Calculations on LaNi2Cu in R-3m, rhombohedral with DFT-r2SCAN yield an imaginary part of the interband dielectric function at 3 eV of 16 and an imaginary part of the interband dielectric function at 5 eV of 6.8.

Calculations on TiFeNi6 in P4/mmm with DFT-r2SCAN yield an imaginary part of the interband dielectric function at 0.5 eV of 34, an imaginary part of the interband dielectric function at 0.75 eV of 57, an imaginary part of the interband dielectric function at 1 eV of 50, an imaginary part of the interband dielectric function at 1.25 eV of 50, an imaginary part of the interband dielectric function at 1.5 eV of 48 and an imaginary part of the interband dielectric function at 2 eV of 45.

With DFT-r2SCAN, we obtain for ScHfCu4 in F-43m an imaginary part of the interband dielectric function at 3 eV of 11 and an imaginary part of the interband dielectric function at 5 eV of 9.7.

Calculations on TiVAu in P4/nmm, tetragonal with DFT-r2SCAN yield an imaginary part of the interband dielectric function at 0.5 eV of 49, an imaginary part of the interband dielectric function at 0.75 eV of 31, an imaginary part of the interband dielectric function at 1 eV of 20, an imaginary part of the interband dielectric function at 1.25 eV of 23, an imaginary part of the interband dielectric function at 1.5 eV of 25 and an imaginary part of the interband dielectric function at 2 eV of 25.

With DFT-r2SCAN, we obtain for Ag4Zn in I4/mmm, tetragonal an imaginary part of the interband dielectric function at 0.5 eV of 54, an imaginary part of the interband dielectric function at 0.75 eV of 15, an imaginary part of the interband dielectric function at 1 eV of 12, an imaginary part of the interband dielectric function at 1.25 eV of 7.8, an imaginary part of the interband dielectric function at 1.5 eV of 7.4 and an imaginary part of the interband dielectric function at 2 eV of 2.2.

With DFT-r2SCAN, we obtain for CaF2-type PtGa2 an imaginary part of the interband dielectric function at 3 eV of 6.3 and an imaginary part of the interband dielectric function at 5 eV of 3.7.

With DFT-r2SCAN, we obtain for Ni5Al2Ge in I4/mmm, tetragonal an imaginary part of the interband dielectric function at 3 eV of 8.2 and an imaginary part of the interband dielectric function at 5 eV of 12.

Calculations on Hf2ZrNi2 in P4/mbm, tetragonal with DFT-r2SCAN yield an imaginary part of the interband dielectric function at 0.5 eV of 82, an imaginary part of the interband dielectric function at 0.75 eV of 67, an imaginary part of the interband dielectric function at 1 eV of 59, an imaginary part of the interband dielectric function at 1.25 eV of 47, an imaginary part of the interband dielectric function at 1.5 eV of 31 and an imaginary part of the interband dielectric function at 2 eV of 20.

With DFT-r2SCAN, we obtain for BaNi3As2 in C2/m, monoclinic an imaginary part of the interband dielectric function at 0.5 eV of 64, an imaginary part of the interband dielectric function at 0.75 eV of 42, an imaginary part of the interband dielectric function at 1 eV of 23, an imaginary part of the interband dielectric function at 1.25 eV of 16, an imaginary part of the interband dielectric function at 1.5 eV of 14 and an imaginary part of the interband dielectric function at 2 eV of 12.

With DFT-r2SCAN, we obtain for Y3IrIn3Si2 in P-62m, hexagonal an imaginary part of the interband dielectric function at 0.5 eV of 15, an imaginary part of the interband dielectric function at 0.75 eV of 4.9, an imaginary part of the interband dielectric function at 1 eV of 7.9, an imaginary part of the interband dielectric function at 1.25 eV of 16, an imaginary part of the interband dielectric function at 1.5 eV of 17 and an imaginary part of the interband dielectric function at 2 eV of 21.

With DFT-r2SCAN, we obtain for Y3Al4Si6 in P-3m1, trigonal an imaginary part of the interband dielectric function at 3 eV of 17 and an imaginary part of the interband dielectric function at 5 eV of 11.

With DFT-r2SCAN, we obtain for RuIrO4 in Cmmm, orthorhombic an imaginary part of the interband dielectric function at 3 eV of 4.3 and an imaginary part of the interband dielectric function at 5 eV of 5.7.